* WMo2VTe8 in #25, neutral antisite vanadium on the Te sublattice (site 2 of 4), 24-atom simulation cell, with respect to the elemental phases: r2SCAN+rVV10 formation energy 3.16 eV
* ZnVAlO4 in #74, Mg substituting for vanadium (Mg_V), 1 of 4 replaced: HSEsol net spin moment of the cell 5 μB, largest spin moment on one atom 1.657 μB
* TiHf2NbC4 in #160: PBEsol elastic constant C33 508.8 GPa, elastic constant C44 215.1 GPa, Poisson's ratio (Hill average) 0.200, longitudinal speed of sound in a polycrystal 7.333 km/s, transverse speed of sound in a polycrystal 4.489 km/s, elastic Debye temperature 656.8 K
* Ca2Rh(111) slab in #225, slab thickness = 15.7 Å: PBEsol surface energy 0.60 J/m²
* ordered Zr1.5Ti0.5CoNiGe2 in #6: r2SCAN+rVV10 volume 14.9 Å³ per atom
* ZnAl5S8 in #119: r2SCAN density of states within about 0.4 eV of the Fermi level 0.165 states/eV per atom
* Nb2WMo8(110) slab in #12, slab thickness = 9.3 Å: MACE-MPA-0 (machine-learned potential) surface energy 3.18 J/m²
* TaVP2O10 in #99: mBJ (remark: doubtful) hole mass (harmonic mean over directions) 2.026 m_e
* tetragonal perovskite potassium metaniobate: DD-r2SCANH calculated widest gap near the Fermi level 3.369 eV, calculated gap between filled and empty levels 3.369 eV
* TaMoFe4 in #216, neutral antisite Fe on the Ta sublattice (Fe_Ta), 24 atoms/cell: PBEsol mean outward shift of the defect site's first shell of neighbours -0.046 Å, largest shift of a host atom 0.152 Å
* MgMoIr2 in #123, Pd substituting for Ir (Pd_Ir), 1 of 16 replaced: HSE06 density of states within about 0.4 eV of the Fermi level 0.397 states/eV per atom
* AgMnSe2 in P-3m1, (11-20) surface, 3.8 Å film: r2SCAN+rVV10 work function 5.57 eV
* HfSnPt2Se8 in #10, Fe substituting for Pt (Fe_Pt) (site 2 of 2), 1 of 4 replaced: rev-vdW-DF2 substitution energy 0.42 eV
* ordered Sr0.5Ca0.5ZnSi(11-20) slab in #164, slab thickness = 4.2 Å: HSE06 ionization energy 3.00 eV
* La2Ni4AuSb3 in P-4m2, neutral Sb interstitial, 30-atom cell, from the pure elements: vdW-DF-C09 (remark: doubtful: it includes the strain energy of another functional's geometry) formation energy 2.36 eV
* potassium chromite in #12, Sn substituting for Cr (Sn_Cr), 1 of 8 replaced: r2SCAN (remark: doubtful: the run may have ended in a false, metastable or unconverged electronic or spin state) net spin moment of the cell 2 μB